DFT results

At the r2SCAN+rVV10 on rescaled r2SCAN geometries level, Br trapped at a vacancy of Rh in RhSi in Pnma (Br next to 6 Si and 1 Rh) (remark: not checked against measurements; the lowest interstitial has a host atom off its site, which may take a high barrier to reach; the small cell strains the interstitial, raising its energy) shows an E$_{b}$ of interstitial Br to the vacancy (no ZPE, E$_{b}$ > 0 for attraction) of 3.46 eV and a Br–vacancy binding energy (relative to interstitial Br, positive for attraction, with r2SCAN ZPE correction) of 3.46 eV.